Simulation summary

- Ba(NH3)2(BH4)2 (No. 30): r²SCAN+rVV10 mean Bader basin volume V_Bader of Ba 25.9 Å3, mean Bader basin volume V_Bader of B 3.7 Å3, mean Bader basin volume V_Bader of N 19.0 Å3, mean Bader basin volume V_Bader of H 7.8 Å3
- C12H28Cd3N30O2 (No. 5): r²SCAN+rVV10 mean Bader basin volume V_Bader of Cd 15.6 Å3, mean Bader basin volume V_Bader of C 5.4 Å3, mean Bader basin volume V_Bader of O 19.2 Å3, mean Bader basin volume V_Bader of N 14.2 Å3, mean Bader basin volume V_Bader of H 3.1 Å3